First-principles data

According to rev-vdW-DF2//r2SCAN+rVV10, the reaction Cl* + Hf(OtBu)4 → OtBu* + HfCl(OtBu)3 (Hf(OtBu)4 = tetrakis(tert-butoxo)hafnium) on chlorinated m-HfO2(-111) (2.3 terminal Cl/nm², 6.9 bridging Cl/nm²) (1.31 nm² cell) (remark: r2SCAN+rVV10 missed its lab check on barriers; a higher saddle may lie on the way; crowded by its periodic images; includes the strain of a crowded layer) has an E_a from the adsorbed state of 2.20 eV and an E_TS relative to the separated reactants of 1.33 eV.

At the transition-state theory on optB88-vdW//r2SCAN+rVV10 level, the reaction HfCl4 → HfCl3* + Cl* at a full inhibitor layer of butanoic acid (bound by nPrCOOH → C4H7O* + O* + ½ H2; 4.0 per nm²) on clean tungsten (110) surface (1.48 nm² cell, gas at 10 Pa) (remark: not checked against measurements; a lower path may exist; from a constrained structure, not a true saddle; the inhibitors move aside, over an unknown barrier; the top may be a constrained point on the way into the layer; with estimated vibrations) shows an Arrhenius activation energy at 250 °C, relative to the adsorbed state of 0.47 eV.

According to transition-state theory on optB88-vdW//r2SCAN+rVV10, the reaction RuCpEt(CO)2 → Ru(C5H5)Et(CO)* + CO (RuCpEt(CO)2 = dicarbonyl(cyclopentadienyl)(ethyl)ruthenium) at a full inhibitor layer of acetic acid (bound by AcOH + OH* → C2H3O2* + H2O; 3.4 per nm²) on amorphous SiO2 with 4.1 OH/nm² (1.45 nm² cell, gas at 10 Pa) (remark: not checked against measurements; an unconfirmed saddle; one patch of a glass that a learned potential made; the slab has a lower form; with estimated vibrations) has an Arrhenius activation energy at 250 °C, relative to the adsorbed state of 2.21 eV, a log10(k/s⁻¹) from the adsorbed state at 250 °C of -8.2, a base-10 logarithm of the reverse rate coefficient in s⁻¹ at 250 °C of 10.7 and a log10 γ (γ = reaction probability per collision) at 250 °C of -18.2.

At the transition-state theory on optB88-vdW//r2SCAN+rVV10 level, MoO2Cl2 adsorbed on a full inhibitor layer of isopropanol (bound by iPrOH → C3H7O* + ½ H2; 5.0 per nm²), less one molecule per cell, on bare TiN(100) (1.78 nm² cell) (remark: not checked against measurements; it binds more strongly between the inhibitors; with estimated vibrations) shows an Arrhenius activation energy of molecular desorption at 400 °C of 1.52 eV, a log10(k_des/s⁻¹) for molecular desorption at 250 °C of 4.4, a log10(k_des/s⁻¹) for molecular desorption at 400 °C of 7.7 and a log10(k_des/s⁻¹) for molecular desorption at 550 °C of 9.8.

According to optB88-vdW//r2SCAN+rVV10, dicobalt hexacarbonyl tert-butylacetylene adsorbed on a full inhibitor layer of aniline (bound by aniline → C6H6N* + ½ H2; 5.4 per nm²), less one molecule per cell, on bare Cu(111) (1.48 nm² cell) (remark: not checked against measurements) has an adsorption energy for molecular (undissociated) adsorption, negative if favorable of -1.06 eV.

According to r2SCAN+rVV10, the reaction HfCp2Me2 → C12H15Hf* + H* (by C-H scission; HfCp2Me2 = bis(cyclopentadienyl)dimethylhafnium) at a full inhibitor layer of butanal (bound by butanal → C4H7O* + ½ H2; 3.8 per nm²), less one molecule per cell, on clean ruthenium (0001) surface (1.57 nm² cell) (remark: an unconfirmed saddle) has a net Bader charge of the reacting Ru atom at the TS of 0.12 e, a net Bader charge of the reacting C atom at the TS of -0.29 e and a net Bader charge of the reacting H atom at the TS of -0.01 e.